{"compound": "the reaction SiH3N(CH3)2* → SiH2N(CH3)2* + H* on Si-terminated NiSi2(111) precovered with 7.8 CO per nm²", "system": "1.15 nm² cell", "method": "harmonic transition-state theory on RPBE//rev-vdW-DF2", "remark": "the surface itself rearranges; an adsorbed state may be short-lived; the layer has a lower arrangement that the search missed; the layer is metastable; may be too fast, as any rise to the separated fragments isn't counted; the reactant is unbound in this method, so this means little", "log10 of the forward rate constant in s⁻¹ at 200 °C": 1.8, "log10 of the forward rate constant in s⁻¹ at 300 °C": 3.7, "log10 of the forward rate constant in s⁻¹ at 400 °C": 5.1}
{"compound": "baddeleyite (zirconia)", "system": "substitutional Se on the O site, 4e Wyckoff site, 3 Zr + 1 O neighbours, mean distance 2.21 Å, chemical potentials set to the elemental phases", "method": "HSE", "remark": "not checked against measurements", "formation energy at the VBM for charge state -2 [eV]": 16.69}
{"compound": "Si(100)-(2×1), with one H on each dimer atom", "system": "reaction Si-H* + Ge2H6 → Si-GeH3* + GeH4 (ligand exchange on a hydrogen-ended surface; GeH3 = germyl), 1.18 nm² cell", "method": "r2SCAN+rVV10", "out-of-plane dipole moment change per cell from the starting surface to the transition state (outward positive) [e Å]": 0.06, "Hirshfeld charge on the reacting Si atom in the transition state [e]": 0.08, "Hirshfeld charge on the reacting H atom in the transition state [e]": -0.08, "post-step minus pre-step surface dipole moment per cell (outward positive, any released gas excluded) [e Å]": -0.12}
{"compound": "rutile tin dioxide", "system": "substitutional S on the O site, charge +1, spin 1/2, about C2v symmetry, nucleus: Sn with 6 O at 2.06 to 2.10 Å, 3.75 Å from the atom with the most spin, mean of 2 alike", "method": "HSE", "remark": "this charge is never the stable one; the isotropic part lacks core polarization", "A(¹¹⁹Sn) principal value (smallest in magnitude) [MHz]": 15.2, "intermediate-magnitude principal value of the ¹¹⁹Sn hyperfine tensor [MHz]": 15.9, "principal ¹¹⁹Sn hyperfine coupling constant of largest magnitude [MHz]": 16.4}
{"compound": "lone Y ad-atom on Ru(10-10)", "method": "RPBE", "remark": "the same calculation in r2SCAN+rVV10 missed its lab check on metal adatoms; the program warned about an electronic state; the slab's magnetism may be an artefact", "E_ad, free-atom reference (negative for exothermic adsorption) [eV]": -5.614}
{"compound": "a shorted capacitor of polar (Pca21) Hf0.5Zr0.5O2 (001) between Ti-ended TiN(111) electrodes", "system": "8 cation planes thick, ordered alloy, rock-salt TiN strained to fit the film, abrupt single-domain model, polarization counted from cubic fluorite, with La in place of all the outermost cations and 1/2 O removed for each outermost cation at its top interface, polarized away from the top interface, planes counted from the interface that the polarization points away from", "method": "r2SCAN+rVV10", "remark": "not checked against measurements; the film became distorted at an interface", "average Bader charge of the cations in cation plane 7 [e]": 2.54, "average Bader charge of the cations in cation plane 8 [e]": 1.99}
{"compound": "TaSi2", "space_group": "P6222", "system": "dissolved Be, rich limits set by the pure elements or spontaneous vacancies, ignoring other compounds", "method": "optB86b-vdW on r2SCAN geometries", "remark": "not checked against measurements", "Q_int (equilibrium, Ta-rich, from the most stable site) [eV]": 3.64, "Q_int (equilibrium, Si-rich, from the most stable site) [eV]": 2.96}
{"compound": "GaP (F-43m) with Cd on 3.12% of the Ga sites (7.7×10²⁰ cm⁻³)", "system": "periodic array of neutral dopants, at the undoped r2SCAN lattice, no spin-orbit coupling", "method": "LAK on r2SCAN geometries", "remark": "not checked against measurements", "Fermi level position below the valence band maximum of the undoped host at the same hole concentration with a jellium background [eV]": 0.207}